DFT results

Task: estimate the rev-vdW-DF2 result for WOI3 (space group Pnnm) (remark: open d shells are described poorly without a U).
Answer: closest I-O contact 3.320 Å, closest I-W contact 2.668 Å and closest O-W contact 1.900 Å